Calculated properties

With DFT (r2SCAN), we obtain for the (301) surface of Sc5O2 (C2/c) (ending in Sc5O2 over Sc5O2) a surface energy of 1.29 J/m2.

With DFT (r2SCAN), we obtain for a (001)-oriented surface of YIrIn$_5$ (P4/mmm) (top layer half a plane of Ir, then 2 In) a tensile surface stress averaged over directions of -1.1 N/m.

With r2SCAN with HSE06 band edges, we obtain for $\mathrm{Vac_{Mg}}$ in benitoite-type KMgP$_3$O$_9$ (remark: further charges may be stable) a zero phonon line (electron capture at charge -1) of 4.13 eV, a relaxation energy (electron capture at charge -1) of 1.44 eV, a mean phonon energy (electron capture at charge -1) of 97 meV, a classical barrier to nonradiative capture (electron capture at charge -1) of 1.25 eV, an emission peak if radiative (electron capture at charge -1) of 2.69 eV and an emission width at 300 K (electron capture at charge -1) of 0.90 eV.

Calculations on a (110)-oriented surface of Nd$_3$ReO$_7$ (Cmcm) (top layer 2 O, then O, from the bulk band edges) with DFT (r2SCAN) (remark: 4f levels left out) yield an electron affinity of 3.71 eV.

With hybrid DFT (HSE06), we obtain for a (010)-oriented surface of Ba$_2$SrTi$_3$O$_9$ (Cmm2) (top layer half a plane of O, then BaTiO, 2 O and SrTiO, from the bulk band edges) an electron affinity of 3.30 eV.

With r2SCAN+rVV10 with HSE06 band edges, we obtain for $\mathrm{Vac_{Na}}$ in K$_6$Na$_3$GaSb$_4$ (P6$_3$/mmc) (at the chemical potential limit most favorable to the defect) (remark: further charges may be stable) a formation energy with Fermi level at valence band top (charge 0) of 0.65 eV and a formation energy with Fermi level at valence band top (charge -1) of 1.12 eV.

With DFT (r2SCAN), we obtain for a (100)-oriented surface of MgCu$_4$In (F-43m) (top layer 2 Cu, then In) a work function of 4.38 eV.

With DFT (r2SCAN), we obtain for the (100) surface of KBaAsO4 (Pnma) (ending in Ba (out of BaO) over O (out of BaO), K, O, 2 O, As, As, 2 O, O, K, BaO, BaO and K, from the bulk band edges) an ionization potential of 4.72 eV.

With r2SCAN+rVV10 with HSE06 band edges, we obtain for $\mathrm{Al_{Mg}}$ in Mg$_2$BrCl$_3$ (R-3m) (on the 9e position, fractional coordinates 0.5, 0, 0) an emission width at 300 K (hole capture at charge 0) of 0.65 eV.

Calculations on Co migration by the interstitial mechanism in ZrO2 (monoclinic, charge +3, unpaired electrons: 2) with RPA+ on HSE06's orbitals (remark: If the spin changes on the way, to 4 unpaired electrons, the barrier in r2SCAN could be as low as 2.93 eV; this method missed its lab check) yield a migration barrier (within the (1 0 0) plane) of 3.08 eV.

With DFT (r2SCAN), we obtain for a (110)-oriented surface of LaMg$_{11}$Ag (C2/m) (top layer LaMg$_4$, then Mg) a work function of 3.50 eV.

Calculations on a (011)-oriented surface of MgZnRhO$_4$ (Imma) (top layer half a plane of Rh, then Zn) with DFT (r2SCAN) yield an outer atoms move out from slab middle (Rh) of -0.07 Å.

With r2SCAN with HSE06 band edges, we obtain for $\mathrm{Sc_{Mg}}$ in SrMgF$_4$ (Cmc2$_1$) a zero phonon line (hole capture at charge 0) of 8.05 eV, a relaxation energy (hole capture at charge 0) of 2.08 eV, a mean phonon energy (hole capture at charge 0) of 42 meV, a lower bound on the Huang Rhys factor (hole capture at charge 0) of 49.6, a classical barrier to nonradiative capture (hole capture at charge 0) of 4.29 eV and an emission peak if radiative (hole capture at charge 0) of 5.97 eV.

Calculations on a (001)-oriented surface of LaY$_2$Ni$_4$Zn$_2$ (C2/m) (top layer Y, then Ni) with DFT (r2SCAN) yield a tensile surface stress averaged over directions of 0.6 N/m.

Calculations on $\mathrm{B_{Ge}}$ in Ge$_5$Si$_{11}$ (Cm) (2a (0.53, 0, 0.61), allowed μ$_i$ giving the lowest defect ΔH$_f$) with r2SCAN with HSE06 band edges yield a formation energy with Fermi level at valence band top (charge 0) of 1.12 eV and a formation energy with Fermi level at valence band top (charge -1) of 1.15 eV.

With DFT (r2SCAN), we obtain for a (0001)-oriented surface of shandite (Ni$_3$Pb$_2$S$_2$) (top layer S, then Ni$_3$Pb) a work function of 5.26 eV.